First-principles data

With MS1, we obtain for Ga3NAs2 (P3m1) a DOS within ~0.4 eV of E$_{F}$ of 0.080 states/eV per atom.
With HSE06 hybrid DFT, we obtain for HgCd$_{4}$Se$_{2}$Te$_{3}$ (#160) (+2.4% uniaxial strain along [11-20]) an a of 4.517 Å, a unit-cell parameter c of 55.13 Å, a ρ of 5.991 g/cc, a mean NN distance of 2.738 Å, a shortest Cd–neighbor distance in the first coordination shell of 2.666 Å and a maximum first-shell Cd–neighbour separation r$_{max}$ of 2.847 Å.
Calculations on BiGd$_{4}$SbS$_{4}$ (#123) with MACE-MPA-0 (machine-learned potential) yield a volume of 28 A^3/atom.
Calculations on TaAg3Al2 (P63/mmc) with SOGGA11 yield an enthalpy of formation of 0.1 eV/atom.
With HSE06 hybrid DFT, we obtain for SnAlAuSe$_{4}$ (#82) a ρ of 5.779 g/cc, a mean NN distance of 2.460 Å, an a of 5.897 Å, a unit-cell parameter c of 10.88 Å and an average nearest-neighbor distance at the 4-coordinate Sn site of 2.555 Å.
Calculations on 36H-SiC (P3m1) (+4.5% uniaxial strain along [0001]) with DFT (PBEsol) yield an effective mass of electrons of 0.58 mₑ. When unstrained SiC (α, wurtzite, P63mc) is measured, the electron mass is 0.6 m_e.
Calculations on Sb2AlPAs2 (P3m1) (at 3 GPa) with LAK yield a DOS within ~0.4 eV of E$_{F}$ of 0.203 states/eV per atom.
Calculations on yttrium hexaboride (YB$_{6}$) (#221) (+3% uniaxial strain along [111]) with PET-MAD-S 1.6 (machine-learned potential) yield a volume of 10 A^3/atom.
Calculations on Al$_{2}$GaMn (#139) with HSE06 hybrid DFT (remark: doubtful) yield a volume of 16 A^3/atom.
With MACE-MPA-0 (machine-learned potential), we obtain for Sn$_{6}$Se$_{5}$S (#189) a bulk modulus of 45 GPa.
Calculations on MnTlF$_{6}$ (#148) with PBEsol+U yield a total magnetic moment per atom of 0.5 Bohr magnetons per atom.
Calculations on In$_{2}$PBi (#122) with DFT (PBEsol) yield a volume of 31 A^3/atom.